When NiCrSb2 in P63/mmc is calculated with GGA-PBEsol (remark: not the ground state), the elastic stiffness c13 is 66.04 GPa, the elastic stiffness c33 is 153.8 GPa, the elastic stiffness c44 is 72.54 GPa, the largest local spin magnetic moment μ_spin is 2.267 Bohr magnetons, the Poisson's ratio (Voigt–Reuss–Hill average) is 0.262 and the longitudinal sound velocity v_l (polycrystalline) is 4.095 km s⁻¹. When RhPdIn₂ in P4/mmm (P4/mmm starting geometry (form 2)) is calculated with GGA-PBEsol, the elastic stiffness c13 is 148.8 GPa, the elastic stiffness c33 is 166.3 GPa, the elastic stiffness c44 is 73.26 GPa, the relative energy E_rel vs. the P4/mmm (form 1) polymorph is -3.84 meV atom⁻¹, the Poisson's ratio (Voigt–Reuss–Hill average) is 0.390 and the longitudinal sound velocity v_l (polycrystalline) is 4.325 km s⁻¹. We ran HSE06+D3(BJ) on Al₄Te₂SeS in R3m and found that its elastic stiffness c13 is 13.98 GPa, its elastic stiffness c33 is 43.20 GPa, its elastic stiffness c44 is 13.80 GPa and its Poisson's ratio (Voigt–Reuss–Hill average) is 0.237. When PtPd₂Cu in P4/mmm is calculated with r²SCAN, the elastic stiffness c13 is 183.6 GPa, the elastic stiffness c33 is 249.4 GPa, the elastic stiffness c44 is 86.01 GPa, the Poisson's ratio (Voigt–Reuss–Hill average) is 0.369, the longitudinal sound velocity v_l (polycrystalline) is 4.485 km s⁻¹ and the v_t (polycrystal) is 2.042 km s⁻¹. When Sr2MgS3 in P-3m1 is calculated with r²SCAN, the elastic stiffness c13 is 37.56 GPa, the elastic stiffness c33 is 107.7 GPa, the elastic stiffness c44 is 41.03 GPa, the Poisson's ratio (Voigt–Reuss–Hill average) is 0.263, the longitudinal sound velocity v_l (polycrystalline) is 5.516 km s⁻¹ and the v_t (polycrystal) is 3.128 km s⁻¹. We ran SOGGA on LaPdAs in P6̄m2 and found that its elastic stiffness c13 is 57.01 GPa, its elastic stiffness c33 is 137.5 GPa, its elastic stiffness c44 is 40.43 GPa, its Poisson's ratio (Voigt–Reuss–Hill average) is 0.312, its longitudinal sound velocity v_l (polycrystalline) is 4.496 km s⁻¹ and its v_t (polycrystal) is 2.350 km s⁻¹. When Nb2In in I4/mmm is calculated with r²SCAN, the elastic stiffness c13 is 95.26 GPa, the elastic stiffness c33 is 197.0 GPa, the elastic stiffness c44 is 91.46 GPa, the Poisson's ratio (Voigt–Reuss–Hill average) is 0.281, the longitudinal sound velocity v_l (polycrystalline) is 5.260 km s⁻¹ and the v_t (polycrystal) is 2.902 km s⁻¹. We ran r²SCAN on CsKGe₂As₂ in P3m1 and found that its elastic stiffness c13 is 18.88 GPa, its elastic stiffness c33 is 59.79 GPa, its elastic stiffness c44 is 21.98 GPa, its Poisson's ratio (Voigt–Reuss–Hill average) is 0.238, its longitudinal sound velocity v_l (polycrystalline) is 3.781 km s⁻¹ and its v_t (polycrystal) is 2.216 km s⁻¹.